Computed values

Task: estimate the BEEF-vdW on rev-vdW-DF2 geometries result for an ordered monolayer of the carboxylic acid C7H6O2 (R-COOH → RCOO* + H*, R = phenyl, H* on a surface anion) on clean RuO$_2$(110) (coverage 5.1 molecules nm⁻², 2 per surface cell) (remark: not checked against measurements; r2SCAN+rVV10's magnetism here may be an artefact; not every molecule is bonded to the surface; protons moved, so the layer isn't quite the equation's product; without spin, though the layer may be magnetic).
Answer: reaction energy per molecule relative to the uncoated surface and gas-phase molecules (negative = favorable) -1.66 eV

Task: estimate the r²SCAN+rVV10 on rev-vdW-DF2 geometries result for an ordered monolayer of the carboxylic acid C12H24O3 (R-COOH → RCOO* + ½ H2, R = 11-hydroxyundecyl) on pristine (111) facet of Ag (coverage 3.97 molecules nm⁻², 2 per surface cell) (remark: not checked against measurements).
Answer: reaction energy per molecule relative to the uncoated surface and gas-phase molecules (negative = favorable) -1.45 eV and work function Φ of the uncoated substrate 4.53 eV

Q: What does optB88-vdW on rev-vdW-DF2 geometries give for an ordered monolayer of the thiol C6HF5S (R-SH → RS* + ½ H2, R = pentafluorophenyl) on pristine (110) facet of Mo (coverage 4.09 molecules nm⁻², 2 per surface cell) (remark: not checked against measurements)?
A: The reaction energy per molecule relative to the uncoated surface and gas-phase molecules (negative = favorable) is -2.82 eV.

Task: estimate the optB88-vdW on rev-vdW-DF2 geometries result for an ordered monolayer of the phosphonic acid C18H39O3P (R-PO(OH)2 → RPO3H* + ½ H2, R = octadecyl) on pristine (111) facet of Ir (coverage 3.93 molecules nm⁻², 1 per surface cell) (remark: not checked against measurements; a thicker slab probably binds a little more strongly).
Answer: reaction energy per molecule relative to the uncoated surface and gas-phase molecules (negative = favorable) -3.47 eV